Computed values

With r²SCAN on HSE06 geometries, we obtain for an oxygen divacancy (V_O–V_O) in ferroelectric orthorhombic HfO2 (defect charge +1, S = 1/2, O positions (3 × Hf, d_avg = 2.10 Å) and (4 × Hf, d_avg = 2.18 Å), ~C1 point symmetry) (remark: the electron may be partly the host's own) a net spin on all the Hf atoms of 0.68 electrons and a net spin on all the O atoms of 0.32 electrons.